Calculated properties

With LAK on r2SCAN geometries, we obtain for an O atom (bonded to 2 In and 2 Zn; 3.97 Å from the defect) at interstitial H (charge -1; as a hydroxyl; nearest metals Ga at 2.4 Å, In at 2.5 Å, Zn at 2.6 Å, In at 2.7 Å and Zn at 2.7 Å) in amorphous phase of InGaZnO₄ (270 K/ps quench) (remark: such values missed their lab check; a learned potential made the glass; it may ionize in a larger cell; metals trap two of the electrons, and in HSE06 such forms are almost never as stable as charge +1; includes a lasting rearrangement of the glass) an oxygen-17 quadrupolar coupling C_Q of 2.34 MHz.